{"compound": "Ni2Al3", "space_group": "P-3m1, #164", "system": "vacancy-mediated migration of zinc, substitutional on the Al site, paired with an Al vacancy, chemical potentials limited by the elemental phases or spontaneous vacancy formation, competing compounds neglected", "method": "PBEsol on r2SCAN geometries", "remark": "the same calculation in r2SCAN missed its lab check; an upper bound; diffusion in real samples may be far faster", "activation energy for diffusion including vacancy formation in the nickel-rich limit [eV]": 2.74, "activation energy for diffusion including vacancy formation in the aluminum-rich limit [eV]": 3.78}
{"compound": "Al", "space_group": "Fm-3m, #225", "system": "vacancy-mediated migration of lithium, substituting for Al, as a complex with a vacant Al site", "method": "r²SCAN", "remark": "this method missed its lab check on differences between solutes", "Q with thermal equilibrium vacancies [eV]": 1.53, "activation energy of diffusion at a fixed vacancy concentration [eV]": 0.80}
{"compound": "NbAl3", "space_group": "I4/mmm, #139", "system": "vacancy-mediated migration of zinc, substitutional on the Al site, paired with an Al vacancy, chemical potentials limited by the elemental phases or spontaneous vacancy formation, competing compounds neglected", "method": "optB86b-vdW on r2SCAN geometries", "remark": "the same calculation in r2SCAN missed its lab check; diffusion in real samples may be far faster", "activation energy for diffusion including vacancy formation in the niobium-rich limit [eV]": 2.72, "activation energy for diffusion including vacancy formation in the aluminum-rich limit [eV]": 3.28}
{"compound": "MoC", "space_group": "P-6m2, #187", "system": "vacancy-mediated migration of manganese, substitutional on the Mo site, paired with a Mo vacancy, chemical potentials limited by the elemental phases or spontaneous vacancy formation, competing compounds neglected", "method": "RPBE on r2SCAN geometries", "remark": "the same calculation in r2SCAN missed its lab check; diffusion in real samples may be far faster", "activation energy for diffusion including vacancy formation in the molybdenum-rich limit [eV]": 8.45, "activation energy for diffusion including vacancy formation in the carbon-rich limit [eV]": 8.08}
{"compound": "RhAl", "space_group": "Pm-3m, #221", "system": "vacancy-mediated migration of chromium, substitutional on the Al site, paired with an Al vacancy, chemical potentials limited by the elemental phases or spontaneous vacancy formation, competing compounds neglected", "method": "r²SCAN", "remark": "this method missed its lab check; diffusion in real samples may be far faster", "activation energy for diffusion including vacancy formation in the rhodium-rich limit [eV]": 3.01, "activation energy for diffusion including vacancy formation in the aluminum-rich limit [eV]": 4.79}
{"compound": "V2AlC", "space_group": "P63/mmc, #194", "system": "vacancy-mediated migration of rhodium, substituting for Al, as a complex with a vacant Al site", "method": "RPBE on r2SCAN geometries", "remark": "the same calculation in r2SCAN missed its lab check; diffusion in real samples may be far faster", "equilibrium-vacancy diffusion activation energy with μ_Al set to bulk Al [eV]": 3.65}
{"compound": "Mo3Si", "space_group": "Pm-3n, #223", "system": "vacancy-mediated migration of platinum, substitutional on the Mo site, paired with a Mo vacancy, chemical potentials limited by the elemental phases or spontaneous vacancy formation, competing compounds neglected", "method": "RPBE on r2SCAN geometries", "remark": "the same calculation in r2SCAN missed its lab check; an upper bound; diffusion in real samples may be far faster", "activation energy for diffusion including vacancy formation in the molybdenum-rich limit [eV]": 3.62, "activation energy for diffusion including vacancy formation in the silicon-rich limit [eV]": 3.21}
{"compound": "MoN", "space_group": "Pnma, #62", "system": "vacancy-mediated migration of iron, substituting for Mo, with an Mo vacancy partner, cell setting b < c < a, rich conditions bounded by the elemental phases or by spontaneous vacancy formation, other compounds neglected", "method": "r²SCAN", "remark": "this method missed its lab check; the perfect host can distort, which makes this less sure; diffusion in real samples may be far faster", "activation energy for diffusion including vacancy formation in the molybdenum-rich limit [eV]": 3.25, "activation energy for diffusion including vacancy formation in the nitrogen-rich limit [eV]": 2.22}
{"compound": "PtAl2", "space_group": "Fm-3m, #225", "system": "vacancy-mediated migration of rhodium, substitutional on the Al site, paired with an Al vacancy, chemical potentials limited by the elemental phases or spontaneous vacancy formation, competing compounds neglected", "method": "optB86b-vdW on r2SCAN geometries", "remark": "the same calculation in r2SCAN missed its lab check; diffusion in real samples may be far faster", "activation energy for diffusion including vacancy formation in the platinum-rich limit [eV]": 2.08, "activation energy for diffusion including vacancy formation in the aluminum-rich limit [eV]": 3.41}
{"compound": "Mo", "space_group": "Im-3m, #229", "system": "vacancy-mediated migration of lanthanum, substituting for Mo, as a complex with a vacant Mo site", "method": "PBEsol on r2SCAN geometries", "remark": "the same calculation in r2SCAN missed its lab check on differences between solutes", "Q with thermal equilibrium vacancies [eV]": 3.91, "activation energy of diffusion at a fixed vacancy concentration [eV]": 0.93}
{"compound": "Nb2N", "space_group": "P-31m, #162", "system": "vacancy-mediated migration of magnesium, substitutional on the Nb site, paired with a Nb vacancy, chemical potentials limited by the elemental phases or spontaneous vacancy formation, competing compounds neglected", "method": "optB86b-vdW on r2SCAN geometries", "remark": "the same calculation in r2SCAN missed its lab check; diffusion in real samples may be far faster", "activation energy for diffusion including vacancy formation in the niobium-rich limit [eV]": 6.23, "activation energy for diffusion including vacancy formation in the nitrogen-rich limit [eV]": 4.65}
{"compound": "NiAl", "space_group": "Pm-3m, #221", "system": "vacancy-mediated migration of cadmium, substitutional on the Al site, paired with an Al vacancy, chemical potentials limited by the elemental phases or spontaneous vacancy formation, competing compounds neglected", "method": "PBEsol on r2SCAN geometries", "remark": "the same calculation in r2SCAN missed its lab check; an upper bound; diffusion in real samples may be far faster", "activation energy for diffusion including vacancy formation in the nickel-rich limit [eV]": 2.77, "activation energy for diffusion including vacancy formation in the aluminum-rich limit [eV]": 3.88}
{"compound": "ScAl", "space_group": "Pm-3m, #221", "system": "vacancy-mediated migration of manganese, substitutional on the Sc site, paired with a Sc vacancy, chemical potentials limited by the elemental phases or spontaneous vacancy formation, competing compounds neglected", "method": "RPBE on r2SCAN geometries", "remark": "the same calculation in r2SCAN missed its lab check; the whole cell distorts, so it may depend on the cell's size; an upper bound; diffusion in real samples may be far faster", "activation energy for diffusion including vacancy formation in the scandium-rich limit [eV]": 2.37, "activation energy for diffusion including vacancy formation in the aluminum-rich limit [eV]": 1.50}
{"compound": "TiAlN2", "space_group": "I41/amd, #141", "system": "vacancy-mediated migration of gallium, atomically ordered alloy, impurity substituting for nitrogen and paired with a vacant nitrogen site", "method": "optB86b-vdW on r2SCAN geometries", "remark": "the same calculation in r2SCAN missed its lab check; diffusion in real samples may be far faster", "activation energy of diffusion with equilibrium vacancies, referenced to N2 [eV]": 6.61}
{"compound": "Mo2C", "space_group": "Pbcn, #60", "system": "vacancy-mediated migration of hafnium, substituting for Mo, with an Mo vacancy partner, cell setting a < c < b, rich conditions bounded by the elemental phases or by spontaneous vacancy formation, other compounds neglected", "method": "optB86b-vdW on r2SCAN geometries", "remark": "the same calculation in r2SCAN missed its lab check; diffusion in real samples may be far faster", "activation energy for diffusion including vacancy formation in the molybdenum-rich limit [eV]": 5.35, "activation energy for diffusion including vacancy formation in the carbon-rich limit [eV]": 5.07}
{"compound": "TiB2", "space_group": "P6/mmm", "system": "Ge migration by the vacancy mechanism, on Ti's site, paired with a vacancy of Ti, rich limits set by the pure elements or spontaneous vacancies, ignoring other compounds", "method": "PBEsol on r2SCAN geometries", "remark": "the same calculation in r2SCAN missed its lab check; may not be converged with the cell's size; diffusion in real samples may be far faster", "activation energy for diffusion including vacancy formation in the titanium-rich limit [eV]": 9.90, "activation energy for diffusion including vacancy formation in the boron-rich limit [eV]": 6.51}
{"compound": "HfN", "space_group": "Fm-3m, #225", "system": "vacancy-mediated migration of antimony, substitutional on the Hf site, paired with a Hf vacancy, chemical potentials limited by the elemental phases or spontaneous vacancy formation, competing compounds neglected", "method": "r²SCAN", "remark": "this method missed its lab check; diffusion in real samples may be far faster", "activation energy for diffusion including vacancy formation in the hafnium-rich limit [eV]": 4.79, "activation energy for diffusion including vacancy formation in the nitrogen-rich limit [eV]": 3.90}
{"compound": "NiSi2", "space_group": "Fm-3m, #225", "system": "vacancy-mediated migration of bismuth, substitutional on the Si site, paired with a Si vacancy, chemical potentials limited by the elemental phases or spontaneous vacancy formation, competing compounds neglected", "method": "PBEsol on r2SCAN geometries", "remark": "the same calculation in r2SCAN missed its lab check; an upper bound; diffusion in real samples may be far faster", "activation energy for diffusion including vacancy formation in the nickel-rich limit [eV]": 0.62, "activation energy for diffusion including vacancy formation in the silicon-rich limit [eV]": 1.30}
{"compound": "Re", "space_group": "P63/mmc, #194", "system": "vacancy-mediated migration of zinc, substituting for Re, as a complex with a vacant Re site", "method": "optB86b-vdW on r2SCAN geometries", "remark": "the same calculation in r2SCAN missed its lab check on differences between solutes", "Q with thermal equilibrium vacancies [eV]": 4.91, "activation energy of diffusion at a fixed vacancy concentration [eV]": 1.58}
{"compound": "NbC", "space_group": "Fm-3m", "system": "Au migration by the vacancy mechanism, on C's site, paired with a vacancy of C, rich limits set by the pure elements or spontaneous vacancies, ignoring other compounds", "method": "r²SCAN", "remark": "this method missed its lab check; diffusion in real samples may be far faster", "activation energy for diffusion including vacancy formation in the niobium-rich limit [eV]": 3.38, "activation energy for diffusion including vacancy formation in the carbon-rich limit [eV]": 3.44}
{"compound": "W", "space_group": "Pm-3n, #223", "system": "vacancy-mediated migration of potassium, substituting for W, as a complex with a vacant W site", "method": "PBEsol on r2SCAN geometries", "remark": "the same calculation in r2SCAN missed its lab check on differences between solutes", "Q with thermal equilibrium vacancies [eV]": 5.38, "activation energy of diffusion at a fixed vacancy concentration [eV]": 1.63}
{"compound": "ZrB2", "space_group": "P6/mmm, #191", "system": "vacancy-mediated migration of cadmium, substitutional on the Zr site, paired with a Zr vacancy, chemical potentials limited by the elemental phases or spontaneous vacancy formation, competing compounds neglected", "method": "PBEsol on r2SCAN geometries", "remark": "the same calculation in r2SCAN missed its lab check; may not be converged with the cell's size; diffusion in real samples may be far faster", "activation energy for diffusion including vacancy formation in the zirconium-rich limit [eV]": 10.90, "activation energy for diffusion including vacancy formation in the boron-rich limit [eV]": 7.65}
{"compound": "RuSi", "space_group": "Pm-3m, #221", "system": "vacancy-mediated migration of titanium, substitutional on the Si site, paired with a Si vacancy, chemical potentials limited by the elemental phases or spontaneous vacancy formation, competing compounds neglected", "method": "optB86b-vdW on r2SCAN geometries", "remark": "the same calculation in r2SCAN missed its lab check; diffusion in real samples may be far faster", "activation energy for diffusion including vacancy formation in the ruthenium-rich limit [eV]": 3.56, "activation energy for diffusion including vacancy formation in the silicon-rich limit [eV]": 4.16}
{"compound": "Pd2Si", "space_group": "P-62m, #189", "system": "vacancy-mediated migration of copper, substitutional on the Pd site, paired with a Pd vacancy, chemical potentials limited by the elemental phases or spontaneous vacancy formation, competing compounds neglected", "method": "optB86b-vdW on r2SCAN geometries", "remark": "the same calculation in r2SCAN missed its lab check; diffusion in real samples may be far faster", "activation energy for diffusion including vacancy formation in the palladium-rich limit [eV]": 2.47, "activation energy for diffusion including vacancy formation in the silicon-rich limit [eV]": 1.46}